triclinic Na7EuBe8SiO32As7 in P1, no. 1, (101) face | r²SCAN | surface formation energy 0.73 J m⁻²
CePt12 in I4/mmm, (101) surface | GGA-PBEsol | surface formation energy 1.52 J m⁻²
TeClF5 in P1, (110) surface | r2SCAN+rVV10 | surface formation energy 0.10 J m⁻²
K2PbSnBr2Cl4 in P1, (110) surface | r2SCAN+rVV10 | surface formation energy 0.22 J m⁻²
hexagonal HgXe35 in P-6m2, no. 187, (30-32) face | r2SCAN+rVV10 | surface formation energy 0.07 J m⁻²
rhombohedral Cd8Ag6Pt3Ba2 in R-3m, no. 166, (10-10) face | r²SCAN | surface formation energy 0.81 J m⁻²
Nb3Rh2B4 in Immm, (170) surface | r²SCAN | surface formation energy 2.48 J m⁻²
sulvanite-type copper niobium sulfide, (111) face | r²SCAN (remark: may be polar) | surface formation energy 0.68 J m⁻²